Computed values

When a neutral Sc vacancy (12-fold site) in Sc5InAl2 (I4/mcm) (32-atom cell) is calculated with WC, the density of states within about 0.4 eV of the Fermi energy is 1.151 states/eV per atom.
When the (10-10) surface plane of Ag3Pd2Mg4 (P-3m1, #164) (3.9 Å film) is calculated with r²SCAN, the surface energy per unit area is 1.15 J m⁻².
We ran rev-vdW-DF2 on an In_Pd center (4-fold site) in Pd3IrSc2Si4 (C222, #21) (1 in 9) (remark: doubtful: it includes the strain energy of another functional's geometry) and found that its substitution energy is 2.51 eV.
We ran GGA-PBEsol on Al substituting for Sn in TiRuIrSn (I-4m2) (1 in 8) and found that its substitution energy is -1.20 eV.
We ran HSE on a neutral Mg interstitial in MgSc2In (Pmmm) (32-atom cell, from the pure elements) (remark: doubtful: it includes the strain energy of another functional's geometry) and found that its E_form is 3.03 eV.
We ran vdW-DF-C09 on the (0 0 1) surface plane of CoCrP (Pnma, #62) (6.6 Å film) and found that its density of states within about 0.2 eV of the Fermi energy is 0.772 states/eV per atom, its electron spin polarization in an energy window around E_F is 18.81 % and its largest on-site spin moment is 2.796 μB.
When a V_Ta[0] center in GaNi6Ta (P4/mmm, #123) (32-atom cell, from the pure elements) is calculated with GGA-PBEsol, the E_form is 3.96 eV.
We ran GGA-PBEsol on the (10-10) surface plane of WV2 (P6_3/mmc, #194) (4.2 Å film) and found that its surface energy per unit area is 3.30 J m⁻².